DFT results

| compound | space group | case | theory | remark | log10 of the vacancies per host atom needed to trap half of the O (100 °C) | log10 of the vacancies per host atom needed to trap half of the O (400 °C) | log10 of the vacancies per host atom needed to trap half of the O (800 °C) |
|---|---|---|---|---|---|---|---|
| Ti2AlN | P63/mmc | bound O–vacancy pair, with the vacancy on the Al site, | PBEsol on rescaled r2SCAN geometries | not checked against measurements | -10.0 | -5.9 | -4.1 |
| zirconium diboride | P6/mmm | bound O–vacancy pair, with the vacancy on the B site, | r²SCAN | not checked against measurements | -42.5 | -23.8 | -15.1 |
| cobalt disilicide | Fm-3m | bound O–vacancy pair, with the vacancy on the Si site, | PBEsol on rescaled r2SCAN geometries | not checked against measurements | -6.7 | -3.5 | -2.0 |